| Formula | System | Functional | Remark | Binding energy E_b referenced to an isolated Br atom, positive for a bound state, with the defect charge unchanged at +1 [eV] | Binding energy E_b referenced to an isolated Br atom, positive for a bound state, with the defect charge unchanged at 0 [eV] | E_b vs. free Br atom (E_F = E_v + E_g/2 in GaN, > 0 if bound) [eV] | Bromine binding energy referenced to the isolated atom in the n-type limit (Fermi energy at the CBM of GaN, positive if favorable) [eV] |
|---|---|---|---|---|---|---|---|
| near-interface Si dangling bond (three N neighbours) with an extra Br, Si3N4 on polar-face GaN | Si3N4/GaN interface #2 (N-polar, (000-1)), 1.0 Å on the amorphous Si3N4 side | HISS | one site in one model; the site was built around H, so may be tight; a lower structure may be missing; the defect moves or rebonds away from this site; not checked against measurements | 1.71 | 2.99 | 1.71 | 2.73 |